RPBE run on diffusion of the interstitial H along the (103)[010] symmetric tilt grain boundary in C11b MoSi2 (remark: not checked against measurements) finished: ΔEm ([010]) = 0.29 eV, ΔEm ([-301]) = 0.71 eV, lowest activation energy for migration along the boundary minus that in the bulk = -0.07 eV, migration barrier in the easiest direction minus the bulk's, plus the segregation energy = -0.03 eV
r²SCAN run on Ni3Si (Pm-3m), Cl migration by the interstitial mechanism, at the highest saddle for diffusion in three dimensions, Cl next to 4 Ni and 1 Si, host Ni displaced off the lattice sites finished: nearest Cl–Ni separation = 1.98 Å, nearest Cl–Si separation = 2.34 Å, Cl–vacancy distance (vacancy on the nearest ideal Ni site) = 1.29 Å, jump length λ of the chlorine atom = 0.97 Å
r²SCAN run on C-type O₃Sc₂, N_O-Vac_O pair, charge -1, C1 symmetry, local vibrational mode: the only one (remark: may lie within the host's longitudinal optical band) finished: proportion of the vibrational mode's kinetic energy localised on the nitrogen of the defect = 0.55, mode KE fraction on one Sc (2.05 Å from defect N) = 0.03, angle of the mode eigenvector to a ⟨111⟩ axis at the defect's nitrogen atom = 27 degrees
RPBE+D4 run on B diffusion along the coincidence interface of Rh(111) with two sheets of graphene, matched at 13:16 surface cells, rotated by 13.9°, graphene strained by -1.6% and -1.6% (remark: the same calculation in r2SCAN missed its lab check; an idealized interface; its electronic state is unsure; its dispersion energy is unsure) finished: diffusion activation energy along [-101], including any defect formation = 0.97 eV, diffusion activation energy along [1-21], including any defect formation = 0.97 eV, minimum activation energy over directions, referenced to bulk diffusion = -1.42 eV, lowest grain-boundary diffusion activation energy relative to bulk, including the segregation energy = -2.12 eV
r2SCAN+rVV10 run on a single Mg adatom on monolayer 1T-PtSe2 (remark: this method missed its lab check on barriers) finished: lowest hopping diffusion barrier = 0.292 eV
harmonic transition-state theory on RPBE//rev-vdW-DF2 run on reaction TiCpCl2* → TiCl2* + (Cp)* on Si/Ti-terminated C54-TiSi2(131) (axes a < b < c) (remark: the barrier may be too low, as DFT didn't follow the whole path; a much lower path may exist; DFT didn't follow the whole path) finished: log10(kf/s⁻¹) at 200 °C = -0.6, log10(kf/s⁻¹) at 300 °C = 1.8, log10(kf/s⁻¹) at 400 °C = 3.5, log₁₀(k_−1/s⁻¹), reverse step, per site with θ = 1 for each reacting adsorbate, T = 300 °C = 0.3
HSE run on InP, C_P-Si_In pair, lowest formation energy configuration for each q finished: lowest eigenvalue of the elastic dipole tensor in charge state 0 (positive for lattice expansion) = -20.5 eV, median of the three elastic dipole tensor eigenvalues for the defect with charge 0 (positive when the crystal tends to expand) = -17.5 eV, largest eigenvalue of the defect force-dipole tensor at charge 0 (positive when the defect expands the lattice) = -17.5 eV
transition-state theory with Eckart tunneling on PW6B95-D3(BJ)//ωB97X-D3(BJ) run on the gas-phase ligand exchange Sb(N(CH3)2)3 + Zn(C2H5)2 → Sb(N(CH3)2)2(C2H5) + Zn(N(CH3)2)(C2H5) (remark: not checked against measurements) finished: log₁₀ of the second-order rate constant (cm³ molecule⁻¹ s⁻¹) in the infinite-pressure limit at 100 °C = -23.0, log₁₀ of the second-order rate constant (cm³ molecule⁻¹ s⁻¹) in the infinite-pressure limit at 200 °C = -21.7, log₁₀ of the second-order rate constant (cm³ molecule⁻¹ s⁻¹) in the infinite-pressure limit at 300 °C = -20.9, log₁₀ of the second-order rate constant (cm³ molecule⁻¹ s⁻¹) in the infinite-pressure limit at 400 °C = -20.2